the aqueous cleavage of the Ta-O bond of TaO(OH)2-OTaO(OH)2 (a cluster model of Ta2O5) by water (helped by NH3), 3 further explicit waters, etchant at 1 mol/L, hydrolysis | r2SCAN-D4/SMD//B3LYP-D4 (remark: this method missed its lab check; the change with temperature is unreliable; rough, as its top isn't a saddle; the metal has fewer neighbors than in many solids, so may react far more easily than its film; the metal may hold too few waters; ωB97M-V's barriers on metals are below measured ones; forms with a further bridge, which can be much lower, were left out) | log10 k (Eyring, per bond, k in s⁻¹, 80 °C, 1 M etchant): 3.9
aqueous cleavage of the Si-Si bond of Si(BH3⁻)(SiH3)(OH)-SiH3 (a cluster model of silicon with boron) by OH⁻, extra explicit waters: 3, etchant: 1 M, mechanism: associative | LC-ωPBE-D3(BJ)/SMD//B3LYP-D4 (remark: this method missed its lab check; the change with temperature is unreliable; continuum solvation is poor at so high a charge) | log10 k (Eyring, per bond, k in s⁻¹, 80 °C, 1 M etchant): -1.6
hydrolytic cleavage of the gallium–phosphorus bond of the GaP model compound Ga(OH)2(H2O)-PH2 facilitated by aqueous NH3, 3 extra explicit H2O, [etchant] = 1 M, hydrolysis pathway | ωB97M-V/C-PCM//B3LYP-D4 (remark: this method missed its lab check; the change with temperature is unreliable; the metal has fewer neighbors than in many solids, so may react far more easily than its film; the metal may hold too few waters; ωB97M-V's barriers on metals are below measured ones) | log10 k (Eyring, per bond, k in s⁻¹, 80 °C, 1 M etchant): -0.4
OH⁻ attack on Si(SiH3)3–F (molecular model of silicon after a halogen etch) in water with rupture of the Si–F bond, extra explicit waters: 3, etchant: 1 M, mechanism: associative | PBE0-D3(BJ)/SMD//B3LYP-D4 (remark: this method missed its lab check; the change with temperature is unreliable; rough, as its top isn't a saddle) | log10 k (Eyring, per bond, k in s⁻¹, 80 °C, 1 M etchant): 7.7
aqueous etch step in which HF breaks the Si-O bond of the Sn-silicate cluster Si(OH)3-OSn(OH)3, extra explicit waters: 3, etchant: 1 M, mechanism: associative | ωB97M-V/C-PCM//B3LYP-D4 (remark: this method missed its lab check; the change with temperature is unreliable; the metal has fewer neighbors than in many solids, so may react far more easily than its film; the metal may hold too few waters; forms with a further bridge, which can be much lower, were left out) | log10 k (Eyring, per bond, k in s⁻¹, 80 °C, 1 M etchant): 4.7
aqueous Ge–H oxidation of Ge, modeled by the cluster GeH(GeH3)F-H, with HO2⁻ as the oxidizing agent, 3 extra explicit H2O, [etchant] = 1 M, multistep oxidation pathway | LC-ωPBE-D3(BJ)/SMD//B3LYP-D4 (remark: this method missed its lab check; the change with temperature is unreliable; ωB97M-V's barriers for Ge and SiGe are far above those from measured etch rates) | log10 k (Eyring, per bond, k in s⁻¹, 80 °C, 1 M etchant): -8.7
reaction of H3PO4 with Si(OSiH3)F2–OSiH3 (model compound for SiO2) that cleaves the Si–O linkage in aqueous solution, extra explicit waters: 3, etchant: 1 M, mechanism: associative | r2SCAN-D4/SMD//B3LYP-D4 (remark: this method missed its lab check; the change with temperature is unreliable) | log10 k (Eyring, per bond, k in s⁻¹, 80 °C, 1 M etchant): 3.0 | log10 k (Eyring, per bond, k in s⁻¹, 160 °C, 1 M etchant): 2.8
cleavage of the Si-O bond in the HSQ model cluster SiH(OSiH3)2-OSiH3 by aqueous F⁻, extra explicit waters: 3, etchant: 1 M, mechanism: associative | LC-ωPBE-D3(BJ)/SMD//B3LYP-D4 (remark: this method missed its lab check; the change with temperature is unreliable) | log10 k (Eyring, per bond, k in s⁻¹, 80 °C, 1 M etchant): -0.4
the aqueous cleavage of the Si-C bond of Si(OH)3-CH3 (a cluster model of a low-k organosilicate) by HF2⁻, 3 further explicit waters, etchant at 1 mol/L, associative path | r2SCAN-D4/SMD//B3LYP-D4 (remark: this method missed its lab check; the change with temperature is unreliable; B3LYP-D4 and ωB97M-V disagree, so the saddle may be misplaced) | log10 k (Eyring, per bond, k in s⁻¹, 80 °C, 1 M etchant): -9.1
aqueous cleavage of the B-O bond of B(OH)2-OSi(OH)3 (a cluster model of borosilicate glass) by water (helped by F⁻), extra explicit waters: 3, etchant: 1 M, mechanism: associative | ωB97M-V/C-PCM//B3LYP-D4 (remark: this method missed its lab check; the change with temperature is unreliable) | log10 k (Eyring, per bond, k in s⁻¹, 80 °C, 1 M etchant): 5.2
cleavage of the Si–Ge bond by aqueous OH⁻ in the Si(OH)3-GeH3 cluster model of SiGe, extra explicit waters: 3, etchant: 1 M, mechanism: associative | PBE0-D3(BJ)/SMD//B3LYP-D4 (remark: this method missed its lab check; the change with temperature is unreliable; ωB97M-V's barriers for Ge and SiGe are far above those from measured etch rates) | log10 k (Eyring, per bond, k in s⁻¹, 80 °C, 1 M etchant): 3.8
aqueous cleavage of the Si-As bond of Si(OH)3-AsH2 (a cluster model of arsenic-doped silicon) by F⁻, extra explicit waters: 3, etchant: 1 M, mechanism: associative | PBE0-D3(BJ)/SMD//B3LYP-D4 (remark: this method missed its lab check; the change with temperature is unreliable) | log10 k (Eyring, per bond, k in s⁻¹, 80 °C, 1 M etchant): 4.3
aqueous cleavage of the Si-N bond of Si(NH2)3-NH2 (a cluster model of silicon nitride) by NH2OH (by its O), extra explicit waters: 3, etchant: 1 M, mechanism: associative | DLPNO-CCSD(T)/CBS//B3LYP-D4 plus ωB97M-V/SMD solvation (remark: this method missed its lab check; the change with temperature is unreliable; ωB97M-V's Si-N barriers are far below those from measured etch rates) | log10 k (Eyring, per bond, k in s⁻¹, 80 °C, 1 M etchant): 1.2
the aqueous cleavage of the Si-Si bond of Si(OSiH3)3-SiH3 (a cluster model of silicon under its native oxide) by OH⁻, 3 further explicit waters, etchant at 1 mol/L, associative path | PBE0-D3(BJ)/SMD//B3LYP-D4 (remark: this method missed its lab check; the change with temperature is unreliable) | log10 k (Eyring, per bond, k in s⁻¹, 80 °C, 1 M etchant): 4.2
aqueous-phase acidic hydrolysis of the silicon–nitrogen bond by H3O⁺ in silicon nitride modeled as the SiF3-NHSiH3 cluster, extra explicit waters: 3, etchant: 1 M, mechanism: associative | LC-ωPBE-D3(BJ)/SMD//B3LYP-D4 (remark: this method missed its lab check; the change with temperature is unreliable; probably too high, as the hydronium must stay beside the bond; ωB97M-V's Si-N barriers are far below those from measured etch rates) | log10 k (Eyring, per bond, k in s⁻¹, 80 °C, 1 M etchant): 2.9 | log10 k (Eyring, per bond, k in s⁻¹, 160 °C, 1 M etchant): 2.9
the aqueous oxidation of the Si-Si bond of SiH2(OH)-SiF3 (a cluster model of silicon) by HO2⁻, 3 further explicit waters, etchant at 1 mol/L, multistep oxidation | r2SCAN-D4/SMD//B3LYP-D4 (remark: this method missed its lab check; the change with temperature is unreliable) | log10 k (Eyring, per bond, k in s⁻¹, 80 °C, 1 M etchant): 11.8
aqueous cleavage of the Ti-N bond of Ti(OOH)(OH)2-NHTi(OH)3 (a cluster model of titanium nitride in peroxide) by OH⁻, 3 extra explicit H2O, [etchant] = 1 M, hydrolysis pathway | LC-ωPBE-D3(BJ)/SMD//B3LYP-D4 (remark: this method missed its lab check; the change with temperature is unreliable; the metal has fewer neighbors than in many solids, so may react far more easily than its film; the metal may hold too few waters; ωB97M-V's barriers on metals are below measured ones; forms with a further bridge, which can be much lower, were left out) | log10 k (Eyring, per bond, k in s⁻¹, 80 °C, 1 M etchant): 10.6
Si–Si bond-breaking reaction of NH4⁺/F⁻ with Si(SiH3)(OH)2-SiH3, a cluster model for silicon, in water, 3 additional explicit water molecules, 1 M preassociated etchant, associative pathway | LC-ωPBE-D3(BJ)/SMD//B3LYP-D4 (remark: this method missed its lab check; the change with temperature is unreliable) | log10 of the pseudo-first-order Eyring rate constant per bond in s⁻¹ at 80 °C and 1 mol/L preassociated etchant: 1.9
reaction of HF with Si(OH)3–NHBH2 (model compound for SiBN) that cleaves the Si–N linkage in aqueous solution, extra explicit waters: 3, etchant: 1 M, mechanism: associative | PBE0-D3(BJ)/SMD//B3LYP-D4 (remark: this method missed its lab check; the change with temperature is unreliable; ωB97M-V's Si-N barriers are far below those from measured etch rates) | log10 k (Eyring, per bond, k in s⁻¹, 80 °C, 1 M etchant): 1.0
the aqueous cleavage of the Si-N bond of Si(NH2)2F-NHSiH3 (a cluster model of silicon nitride) by HF, no further explicit waters, etchant at 1 mol/L, associative path | DLPNO-CCSD(T)/CBS//B3LYP-D4 plus ωB97M-V/SMD solvation (remark: this method missed its lab check; the change with temperature is unreliable; probably overstates the barrier, as another protonated group would leave first; ωB97M-V's Si-N barriers are far below those from measured etch rates) | log10 k (Eyring, per bond, k in s⁻¹, 80 °C, 1 M etchant): -6.9
aqueous cleavage of the Ti-N bond of Ti(NH2)3-NHTi(NH2)3 (a cluster model of a nitrogen-rich nitride of Ti) by HF with H3O⁺, via initial addition of the incoming ligand to the metal, 1 M etchant as a preformed complex, 3 added explicit waters | PBE0-D3(BJ)/SMD//B3LYP-D4 (remark: this method missed its lab check; the change with temperature is unreliable; the vibrations don't confirm a saddle; a lower path may exist; the metal has fewer neighbors than in many solids, so may react far more easily than its film; the metal may hold too few waters; ωB97M-V's barriers on metals are below measured ones; forms with a further bridge, which can be much lower, were left out) | log10 of the pseudo-first-order Eyring rate constant per bond in s⁻¹ at 80 °C and 1 mol/L preassociated etchant: -4.9
aqueous cleavage of the Hf-O bond of HfF3-OSi(OH)3 (a cluster model of a silicate of Hf) by acid hydrolysis with H3O⁺, 3 extra explicit H2O, [etchant] = 1 M, hydrolysis pathway | PBE0-D3(BJ)/SMD//B3LYP-D4 (remark: this method missed its lab check; the change with temperature is unreliable; the metal has fewer neighbors than in many solids, so may react far more easily than its film; the metal may hold too few waters; ωB97M-V's barriers on metals are below measured ones; forms with a further bridge, which can be much lower, were left out) | log10 k (Eyring, per bond, k in s⁻¹, 80 °C, 1 M etchant): 7.4 | log10 k (Eyring, per bond, k in s⁻¹, 160 °C, 1 M etchant): 8.3
aqueous germanium–germanium bond oxidation in the Ge(GeH3)(OH)2–GeH3 cluster model of Ge with ClO⁻ as the oxidant, 3 extra explicit H2O, [etchant] = 1 M, multistep oxidation pathway | LC-ωPBE-D3(BJ)/SMD//B3LYP-D4 (remark: this method missed its lab check; the change with temperature is unreliable; ωB97M-V's barriers for Ge and SiGe are far above those from measured etch rates) | log10 k (Eyring, per bond, k in s⁻¹, 80 °C, 1 M etchant): -5.7
aqueous oxidation of the Ge-Ge bond of Ge(GeH3)(SiH3)(OH)-GeH3 (a cluster model of SiGe) by peracetic acid, etchant conc. 1 M, single-step oxidation, 3 added explicit H₂O | PBE0-D3(BJ)/SMD//B3LYP-D4 (remark: this method missed its lab check; the change with temperature is unreliable; B3LYP-D4 and ωB97M-V disagree, so the saddle may be misplaced; ωB97M-V's barriers for Ge and SiGe are far above those from measured etch rates) | log10 k (Eyring, per bond, k in s⁻¹, 80 °C, 1 M etchant): -5.6